{"formula": "ZrTaSnSe6", "sg": "Cm", "case": "on the lattice of ZrTaSnS6", "xc": "DFT (r2SCAN)", "computed electronic band gap [eV]": 0.00}
{"formula": "Hf3Mo2Se9Te", "sg": "P3m1", "xc": "hybrid DFT (HSE06)", "computed electronic band gap [eV]": 0.00}
{"formula": "YSe (yttrium monoselenide)", "sg": "F-43m", "experimental value": "YSe (Fm-3m): band gap 0 eV (a metal, no gap)", "xc": "BLYP", "computed electronic band gap [eV]": 0.00}
{"formula": "C18H12AuS12", "sg": "P-1", "xc": "SOGGA", "computed electronic band gap [eV]": 0.00}
{"formula": "C12H12N2Te2", "sg": "P-1", "case": "+3% uniaxial strain along [001]", "xc": "HSE06+D3(BJ)", "computed electronic band gap [eV]": 2.12}
{"formula": "Y2Si2O7 (yttrium pyrosilicate)", "sg": "Fd-3m", "xc": "mTASK", "computed electronic band gap [eV]": 6.94}
{"formula": "C2H2N2O", "sg": "Pnma", "case": "at 2 GPa", "xc": "HSE06+D3", "computed electronic band gap [eV]": 5.26}
{"formula": "C12H10N2Te2", "sg": "P1", "case": "at 1.5 GPa", "xc": "rVV10", "computed electronic band gap [eV]": 1.36}
{"formula": "ordered In0.5Al0.5Te", "sg": "Pnma", "xc": "HSEsol", "computed electronic band gap [eV]": 0.16}
{"formula": "Ni3PdPt4Pb4", "sg": "I4mm", "case": "+3% biaxial strain in the (100) plane, other dimensions held", "xc": "DFT-PBEsol", "computed electronic band gap [eV]": 0.00}
{"formula": "ordered MnP0.25As0.75", "sg": "Pm", "case": "+3.6% uniaxial strain along [001]", "xc": "DFT (r2SCAN)", "computed electronic band gap [eV]": 0.00}
{"formula": "bixbyite indium(III) oxide", "case": "-1.5% biaxial strain in the (111) plane", "experimental value": "unstrained In2O3 (bixbyite, Ia-3): band gap 2.9 eV (direct)", "xc": "hybrid DFT (HSE06)", "computed electronic band gap [eV]": 2.65}
{"formula": "Cu4ZnHgSn2Se6Te2", "sg": "Cm", "case": "-3% uniaxial strain along [010]", "xc": "hybrid DFT (HSE06)", "computed electronic band gap [eV]": 0.38}
{"formula": "HfTiS3Se", "sg": "Pm", "xc": "HSE06+D3(BJ)", "computed electronic band gap [eV]": 0.58}
{"formula": "WMn2Ge", "sg": "P4/mmm", "case": "+1.5% biaxial strain in the (001) plane", "xc": "WC", "computed electronic band gap [eV]": 0.00}
{"formula": "Ti2TaC", "sg": "P63/mmc", "xc": "optB88-vdW", "computed electronic band gap [eV]": 0.00}
{"formula": "Ni3Cu2Co2", "sg": "C2/m", "xc": "DFT-PBEsol", "computed electronic band gap [eV]": 0.00}
{"formula": "TaMo2Si2C5", "sg": "P3m1", "xc": "PBEsol+DMFT", "computed electronic band gap [eV]": 0.00}
{"formula": "TiIr2Ge", "sg": "Fm-3m", "xc": "PBEsol+DMFT", "computed electronic band gap [eV]": 0.00}
{"formula": "TaNb2Co2Al7", "sg": "Cm", "case": "+1.5% uniaxial strain along [010]", "xc": "DFT (LDA)", "computed electronic band gap [eV]": 0.00}
{"formula": "LuGeSi", "sg": "Cmcm", "case": "on the lattice of YGeSi", "xc": "HISS", "computed electronic band gap [eV]": 0.00}
{"formula": "Y8C2BiPb3", "sg": "Amm2", "case": "+1.6% biaxial strain in the (001) plane, other dimensions held", "xc": "hybrid DFT (HSE06)", "computed electronic band gap [eV]": 0.00}
{"formula": "CaYSe2", "sg": "P4/mmm", "xc": "MS0", "computed electronic band gap [eV]": 0.00}
{"formula": "ZnAl2O4 spinel", "sg": "Fd-3m", "xc": "GW (G₀W₀@r2SCAN)", "computed electronic band gap [eV]": 6.89}